{"compound": "4H-Ge", "space_group": "P63/mmc, no. 194", "system": "started as P63/mmc", "method": "PBE", "bulk modulus [GPa]": 59, "measured": "Ge (Fd-3m): bulk modulus 77 GPa (298 K)"}
{"compound": "zinc tungsten oxide (ZnWO4)", "space_group": "F-43m, no. 216", "method": "MACE-MPA-0+D3(BJ) (machine-learned potential)", "bulk modulus [GPa]": 61, "measured": "ZnWO4 (wolframite, P2/c): bulk modulus 145 GPa"}
{"compound": "lead selenide (PbSe)", "space_group": "Fm-3m, no. 225", "system": "at 4 GPa", "method": "r2SCAN", "bulk modulus [GPa]": 69, "measured": "PbSe (cubic, Fm-3m) at ambient pressure: bulk modulus 47.7 GPa (from single-crystal elastic constants)"}
{"compound": "cobalt palladium silicide (Co3PdSi4)", "space_group": "R3, no. 146", "method": "PET-OMat-S (machine-learned potential)", "bulk modulus [GPa]": 199}
{"compound": "cobalt nickel platinum silicide (Co2Ni2PtSi3)", "space_group": "Pm, no. 6", "method": "SevenNet-l3i5 (machine-learned potential)", "remark": "doubtful: it relaxed to a cell whose proportions differ from the given one's by over 8%", "bulk modulus [GPa]": 156}
{"compound": "cadmium zinc oxide (CdZnO2)", "space_group": "P3m1, no. 156", "method": "PET-OMat-S+D3(BJ) (machine-learned potential)", "bulk modulus [GPa]": 110}
{"compound": "SnGe3Si2N8", "space_group": "Pm, no. 6", "method": "PBE", "bulk modulus [GPa]": 167}
{"compound": "Li2Ba2Cd3Sn3", "space_group": "Cm", "method": "PET-OMAD-S (machine-learned potential)", "bulk modulus [GPa]": 34}
{"compound": "InGaSb2", "space_group": "P3m1", "method": "PET-MAD-S 1.6 (machine-learned potential)", "bulk modulus [GPa]": 44}
{"compound": "In4Ga2N3As3", "space_group": "Cm", "method": "PET-MAD-S 1.6 (machine-learned potential)", "bulk modulus [GPa]": 91}
{"compound": "Heusler Co2FeSi", "method": "PBE", "bulk modulus [GPa]": 203}
{"compound": "hafnium molybdenum nitride (HfMoN2)", "space_group": "P-3m1, no. 164", "method": "SevenNet-l3i5 (machine-learned potential)", "bulk modulus [GPa]": 349}